{"compound": "Sn_i in a-SiCN:H ([H] = 39 at.%)", "system": "charge 0, mean over cells", "method": "r²SCAN+rVV10 on r²SCAN geometries", "remark": "not checked against measurements; the glass is a bond-switching model; a lower path may be missing; an electronic state is unsure", "overall barrier to travel 10 Å from the most stable position [eV]": 2.66}
{"compound": "an extra Al atom in amorphous SiOₓ with x = 1.5", "system": "charge +1, mean over cells", "method": "HSE06 on r²SCAN geometries", "remark": "not checked against measurements; the glass is a bond-switching model", "overall barrier to travel 10 Å from the most stable position [eV]": 2.05}